Computed values

We ran r²SCAN on monoclinic NTaTi(102) surface (P2/m, #10) and found that its electron work function is 4.12 eV.

We ran r²SCAN on orthorhombic Ba$_2$N$_2$Ni$_3$(010) surface (Aea2, #41) and found that its electron work function is 2.19 eV.

We ran r²SCAN on Ni3Sn-type Ni$_3$Zr and found that its heat of formation is -0.44 eV/atom.

We ran DD-r2SCANH with spin-orbit coupling on cubic Cd$_3$MgSe$_4$ (P-43m, #215) and found that its bandgap difference (lowest direct − fundamental, DD-r2SCANH) is 0.00 eV.

We ran r²SCAN on the (021) surface of Hf3CP (Cmcm) and found that its γ$_{surf}$ is 2.25 J/m².

When norbergite-type BFe$_3$O$_6$(100) surface (on: anion) is calculated with r2SCAN+U, the H adsorption energy at an anion site is -1.20 eV.

We ran r²SCAN on rhombohedral NiO$_2$Pd(01-12) surface (R-3m, #166) and found that its electron work function is 5.29 eV.

We ran r²SCAN on B2 cobalt aluminide and found that its largest atom-resolved magnetic moment is 0.60 Bohr magnetons, its saturation magnetic polarisation J$_s$ is 0.00 T, its absolute DOS spin polarization at E$_F$ is 0.00 % and its energy by which FM order is favored over the best competing order is -22 meV per magnetic atom.

We ran r2SCAN+D4 on tetragonal Bi$_3$O$_2$S$_3$ (I4/mmm, #139) and found that its crystal density is 7.61 g/cm³ and its energy above the convex hull of competing phases is 32 meV atom⁻¹.

When Th4SiS3 (I4/mmm) is calculated with r2SCAN+rVV10 (remark: 86% if the elements aren't told apart), the percentage area of the main crystallographic form in the equilibrium habit is 59 %.

When rhombohedral GaO$_6$Sc$_3$ (R-3, #148) is calculated with HSE, the B (HSE06) is 190 GPa, the HSE06 shear modulus G is 88 GPa and the HSE06 Young's modulus is 229 GPa.

When zincblende magnesium telluride(110) surface is calculated with r²SCAN (remark: on (110), next to Mg and Te), the H$_2$ dissociation barrier starting from the gas-phase molecule at the r2SCAN level is 1.564 eV, the DFT-r2SCAN reaction barrier for H$_2$ dissociation from the adsorbed molecular precursor is 1.66 eV, the transition-state energy E$_{TS}$ for dissociative adsorption of H$_2$ (r²SCAN) is 1.56 eV and the r2SCAN dissociative adsorption energy of H$_2$ (adjacent fragments) is 1.52 eV.

When tetragonal InSc (P4/mmm, #123) is calculated with r²SCAN, the elastic shear modulus is 40 GPa and the tensile modulus is 100 GPa.

When tetragonal Ni$_{15}$Sn$_4$V(113) surface (P4/mmm, #123) (spin-unpolarized) is calculated with r²SCAN, the γ$_{surf}$ is 1.87 J/m².

We ran the study of a defect (r2SCAN, against HSE06's band edges) on thallium incorporated on the gallium sublattice in cubic AlGa$_3$P$_4$ (P-43m, #215) and found that its defect formation enthalpy at mid-gap E$_F$ under the growth conditions most favourable to the defect is 0.65 eV.

When hexagonal N$_3$SiTi$_4$(10-10) surface (P6$_3$/mmc, #194) is calculated with the study of adsorption in HSE06+D4 (starting from r2SCAN's structures), the O adsorption energy (HSE06+D4) is -1.59 eV.

We ran r2SCAN+rVV10 on monoclinic Ag$_2$PdPt$_3$S$_8$ (P2/m, #10) and found that its theoretical band gap E$_g$ is 0.37 eV.

We ran r2SCAN+U on triclinic Li$_{16}$Mn$_7$NbO$_{48}$Te$_8$ (P1, #1) and found that its crystal density is 5.15 g/cm³ and its energy above the convex hull of competing phases is 67 meV atom⁻¹.

We ran r2SCAN+rVV10 on tetragonal BiLaSe (P4/nmm, #129) and found that its net spin moment is 0.00 μ_B/atom.

When trigonal CoCu (P3m1, #156) is calculated with r²SCAN, the elastic shear modulus is 75 GPa and the tensile modulus is 198 GPa.

When tetragonal O$_9$SrV$_4$ (P4/n, #85) is calculated with r2SCAN+U, the heat of formation is -2.65 eV/atom.

When InGa3O6 (P-1) is calculated with HSE, the cell volume per atom is 11.4 Å3/atom.

We ran HSE on rhombohedral AsIn$_3$Se$_3$ (R3m, #160) and found that its theoretical minimum vertical gap between the valence and conduction bands is 1.40 eV and its theoretical energy gap including spin-orbit interaction is 1.32 eV.

We ran r²SCAN on tetragonal S$_4$SiZn$_2$(112) surface (I-4, #82) (remark: about 1.1 eV less on a face of like energy) and found that its semi-local DFT ionization potential (IP) is 7.05 eV and its semi-local DFT electron affinity (EA) is 3.86 eV.

When tetragonal AsIn$_4$P$_3$ (I-42m, #121) is calculated with r2SCAN+rVV10, the cell volume per atom is 26.1 Å3/atom.

We ran HSE on LiTaSiO5 (C2/c) and found that its theoretical band gap E$_g$ is 5.45 eV.

When the (131) surface of ErSiH (Cmcm) is calculated with r²SCAN, the electron work function is 3.37 eV.

When triclinic Cu$_8$Ga$_7$O$_{16}$Os (P1, #1) is calculated with HSE, the theoretical band gap E$_g$ is 0.88 eV.

When tetragonal Ag$_3$Ga$_3$Hg$_2$Te$_8$ (P-4, #81) is calculated with r2SCAN+rVV10, the incompressibility is 48 GPa.

When Hf3Cu4Ge2 (P-62m) is calculated with r²SCAN, the elastic shear modulus is 83 GPa and the tensile modulus is 210 GPa.

When monoclinic Ca$_2$Ge$_3$O$_8$ (C2/m, #12) is calculated with GGA-PBEsol, the net spin moment is 0.00 μ_B/atom.

When tetragonal Pt$_6$UY (P4/mmm, #123) is calculated with r²SCAN, the heat of formation is -0.99 eV/atom.